Computed values

HSE06 run on AlInSc (11-20) surface [P-6m2], 11.6 Å film finished: vacuum work function = 4.24 eV